RPBE gives an O vacancy near the interface in HfO2/SiO2/Si(001) (1.1 Å into the amorphous HfO2 from interface 2, the first interface of SiO2 with HfO2, total charge 0, reaction: the O vacancy + H2 → 2 H on its cations) (remark: one path at one site in one model; the start was held apart, and is no minimum; the H2 is bound to the site; a doubtful saddle; no saddle lies above both ends; not checked against measurements) an Ea,fwd of 0.00 eV.
PBEsol + transition-state theory with r2SCAN vibrations predicts that the Li vacancy on Li-terminated L12 Al3Li(100) (terminating atoms displaced, lowest energy found at the periodicity of the truncated bulk) (remark: the same calculation in r2SCAN missed its lab check on pure metals' adatoms; its lowest form is Al vacancy plus Al on Li's site; this form of the face wouldn't be stable in equilibrium) has a log10 of the defect diffusion coefficient in cm²/s at 300 °C of -6.3, a log10 [δ_sD_s (cm³/s)], 100 °C, stoichiometric compound of -19.9, a log10 [δ_sD_s (cm³/s)], 300 °C, stoichiometric compound of -16.3 and a log10 [δ_sD_s (cm³/s)], 400 °C, stoichiometric compound of -15.3.
r2SCAN+rVV10 predicts that one Ni atom on free-standing monolayer h-BN with a 21.8° tilt boundary of pentagons and heptagons, with B-B bonds (remark: this method missed its lab check) has an E_sheet + E_free atom − E_sheet+atom at the most stable site of 1.49 eV, an energy of the transition state for crossing the sheet, with the free atom as zero of -0.05 eV, a most favourable site energy per Ni atom relative to bulk Ni of 3.36 eV, a transition-state energy of through-layer migration, bulk nickel as reference of 4.80 eV, an energy at the most stable site relative to an adatom on the pristine sheet of -0.83 eV and a transition-state energy for passing through the sheet, relative to an adatom on the pristine sheet of 0.61 eV.
r²SCAN predicts that an O atom (bonded to 1 In, 1 Ga and 1 Zn; 2.75 Å from the defect) at interstitial H (charge -1; as a hydroxyl; nearest metals Zn at 2.2 Å, Ga at 2.5 Å, Ga at 2.7 Å, In at 2.8 Å and Ga at 3.0 Å) in amorphous In-Ga-Zn oxide (In:Ga:Zn = 1:3:2) (remark: not checked against measurements; a learned potential made the glass; it may ionize in a larger cell; metals trap two of the electrons, and in HSE06 such forms are almost never as stable as charge +1; includes a lasting rearrangement of the glass; without the cell's charged background, about 0.2 eV higher per unit of positive charge; with the core hole its sign may differ) has an O 1s binding energy shift in the initial-state approximation, relative to the O mean in the pristine film of -0.40 eV and an initial-state ΔBE(O 1s) vs. the same atom without the defect of -0.12 eV.